DFT results

With DFT-PBE, we obtain for Y2In2Ga3AlN8 [Pm] a mean bond length at the In site for 4-fold coordination of 2.180 Å and a mean bond length at the Y site for 4-fold coordination of 2.206 Å. With DFT-PBE, we obtain for In3AlN4 [Pm] a mean bond length at the In site for 4-fold coordination of 2.172 Å.